compound & space group & method & reflectance (λ = 450 nm) [%] & reflectance (λ = 550 nm) [%] & reflectance (λ = 633 nm) [%] & reflectance (λ = 650 nm) [%] \\
\hline
Nb4W3 & Cm & r2SCAN & 55 & 57 & 59 & 60 \\